compound; space group; case; functional; theoretical band gap Eg [eV]; experiment
orthorhombic Zr₃GeO (110) surface; #63; film 13.4 angstroms in thickness; DFT-LDA; 0.00; -
rhombohedral VRuTe₃; #148; -; HSE; 0.00; -
monoclinic RuO₂ (100) surface; #12; film 13.8 angstroms in thickness; HSE; 0.00; bulk RuO2 (rutile, P42/mnm): band gap = 0 eV (metallic, no gap)
tetragonal TiRuAgAl (100) surface; #119; film 7.5 angstroms in thickness; HSEsol; 0.00; -